crystal  space group  functional  result
Ag2Ti4O9  No. 12  r²SCAN shifted to the HSE06 gap  direct absorption onset at α = 1 μm⁻¹ 3.21 eV; calculated absorption onset relative to the band gap 0.04 eV; direct absorption onset at α = 10 μm⁻¹ 4.08 eV; direct contribution to the absorption coefficient at 589 nm 0.00 per μm; ideal solar conversion efficiency of a 0.5 micron thick PV cell without phonon-assisted absorption 2.0 %
Ni2CoBr6  No. 12  r²SCAN+U+rVV10  hull distance 1 meV per atom; ρ 5.04 g/cm3
NaCaZnScSi4O12  No. 5  r2SCAN meta-GGA  m* of holes at 2° from the a-axis 3.3 m_0; hole effective mass along b 4.2 m_0; hole effective mass at 2° from the c* axis 9.8 m_0
Zr8Pd3Zn  No. 123  r2SCAN meta-GGA  energy width ΔE of the hyperbolic window 0.00 eV; average imaginary part of the interband relative permittivity (800–2500 nm) 37
YScHf2N4  No. 74  r2SCAN meta-GGA  T_lum (film thickness 10 nm) 90 %; energy width ΔE of the hyperbolic window 0.00 eV; average imaginary part of the interband relative permittivity (800–2500 nm) 3.1
Rb2NaCrO4  P21  r²SCAN+U shifted to the HSE06 gap  calculated absorption onset relative to the band gap 0.08 eV; direct absorption onset at α = 10 μm⁻¹ 2.55 eV; direct contribution to the absorption coefficient at 589 nm 0.00 per μm; ideal solar conversion efficiency of a 0.5 micron thick PV cell without phonon-assisted absorption 4.2 %
Ca2AsH  No. 129  r2SCAN meta-GGA  average QTAIM atomic volume of Ca 14.1 Å3; average QTAIM atomic volume of As 42.0 Å3; average QTAIM atomic volume of H 9.3 Å3
Y2CrZnC  P4/mmm  r2SCAN meta-GGA  interband contribution to ε2 at 0.5 eV 17; interband contribution to ε2 at 0.75 eV 26; interband contribution to ε2 at 1 eV 20; interband contribution to ε2 at 1.25 eV 16; interband contribution to ε2 at 1.5 eV 16; interband contribution to ε2 at 2 eV 16